Computed values

* Mo(110), with half a layer of O in threefold hollows (2×1), surface Mo atom (bonded to O and 10 Mo, and to F of the adsorbate; 1.1 Å below the adsorbate-free surface's top heavy atom; one of 4 alike) beside the adsorbed product of the step WF6 → WF5* + F*, coverage 0.89 per nm²: PBEsol ΔSCF on r²SCAN+rVV10 geometries (remark: its lab check passed, but had no case like this; the product may have lower forms) core-level Mo 3d5/2 binding energy (from the Fermi level, calibrated to one measured line) 228.06 eV, core-level Mo 3d5/2 binding-energy shift (relative to the substrate's own line) 0.17 eV